{"compound": "triclinic bismuth orthotantalate", "system": "Pt_Bi defect (site 2 of 2), 1-in-4 replacement", "method": "GGA-PBEsol", "total magnetic moment per cell [Bohr magnetons]": 1, "largest local spin magnetic moment μ_spin [Bohr magnetons]": 0.382}
{"compound": "AlGa6InN8", "space_group": "No. 156", "system": "V_Ga^0 defect (site 1 of 6), 48-atom host supercell", "method": "GGA-PBEsol", "remark": "doubtful: the moment doesn't fit the electron count, so bands are partly filled on this k-mesh", "total magnetic moment per cell [Bohr magnetons]": 2.36, "largest local spin magnetic moment μ_spin [Bohr magnetons]": 0.570}